Computed values

With HSE06 hybrid DFT, we obtain for Ag_{Ti} in cubic strontium titanium trioxide (Pm3̄m, No. 221) an emission width at 300 K (electron capture at charge -1) of 0.74 eV.

Calculations on Pb on Al's site in GaAl7N8 (Cm) (an ordered alloy, on the 2a site with 4 N neighbours at a mean 1.90 Å) with DD-RSH-CAM (remark: a charge may not be stable; this method missed its lab check on levels) yield an emission width at 300 K (hole capture at charge 0) of 0.64 eV.